CoFeSi (P3m1, no. 156), (11-20)-plane biaxial strain: -1%
functional: GGA-PBEsol
mean atomic volume: 10.4 Å³ per atom

C8H32N4O16P4 (I-4, no. 82)
functional: rVV10
lowest zone-center optical phonon frequency (negative if imaginary): 51.39 cm⁻¹

Ni3Co4Ag (P3m1, no. 156), (0001)-plane biaxial strain: -0.75%
functional: MACE-MPA-0 (machine-learned potential)
strain energy Es: 1.657 meV/atom
mean in-plane stress (negative in compression): -3.033 GPa

HgCu2SiS4 (I-42m, no. 121)
functional: AK13
optical transition energy (median): 4.862 eV

C6H14O5 (C2), at 1.5 GPa
functional: HSE06+D3(BJ)
calculated band gap: 7.50 eV

HfO (hafnium monoxide) (P-62m, no. 189), -3% strain applied along the [11-20] axis
functional: r²SCAN
calculated Eg^dir: 0.350 eV

Ba3As2Bi (P-62m, no. 189)
functional: r²SCAN
enthalpy of formation: -1.20 eV per atom

Fe5Ta4Ti (P4/mmm, no. 123)
functional: optB88-vdW
calculated band gap: 0.00 eV

ZrPbP2O8 (C2/m, no. 12)
functional: rSCAN
remark: doubtful: it includes the strain energy of another functional's geometry
enthalpy of formation: -2.72 eV per atom

Mn8Cr (I4/mmm, no. 139)
functional: GAM
remark: doubtful: a missing or small moment may come from starting with too little spin, or none
near-Fermi-level density of states (DOS, window half-width ≈ 0.2 eV): 1.453 states/eV per atom

Tl4SiC4 (P63mc, no. 186)
functional: TASK
near-Fermi-level density of states (DOS, window half-width ≈ 0.4 eV): 0.157 states/eV per atom

Sn2GaAlBa2H2 (P3m1, no. 156), +1.5% strain applied along the [0001] axis
functional: GGA-PBEsol
calculated band gap: 0.54 eV

NiAs-type chromium(II) sulfide, lattice fixed to that of NbS
functional: r2SCAN+SOC
magnetization M: 1.94 μ_B/atom

KRbP6 (P4/mcc, no. 124)
functional: r²SCAN
electron effective mass: 0.53 m₀

WTa2Ge2 (P4/mbm, no. 127), (001)-plane biaxial strain: -3%
functional: WC
calculated band gap: 0.00 eV

Au9MnTa2 (P4/mmm, no. 123)
functional: r²SCAN
remark: doubtful
enthalpy of formation: 0.13 eV per atom